Simulation summary

tetragonal molybdenum monoboride, (111) single crystal, transport along [1-10], fully diffuse surface scattering (p = 0)
functional: r²SCAN + a Boltzmann size-effect model
remark: not checked against measurements; its bulk resistivity comes from a calculation that missed its lab check
thin-film resistivity at 295 K (5 nm thick): 18.9 μΩ cm
thin-film resistivity at 295 K (10 nm thick): 15.5 μΩ cm
thin-film resistivity at 295 K (20 nm thick): 13.6 μΩ cm

CoYGe2 (Cmcm, orthorhombic), (001) single crystal, transport along [100], fully diffuse surface scattering (p = 0)
functional: r²SCAN + a Boltzmann size-effect model
remark: not checked against measurements; its bulk resistivity comes from a calculation that missed its lab check
thin-film resistivity at 295 K (5 nm thick): 31.5 μΩ cm
thin-film resistivity at 295 K (10 nm thick): 24.1 μΩ cm
thin-film resistivity at 295 K (20 nm thick): 20.4 μΩ cm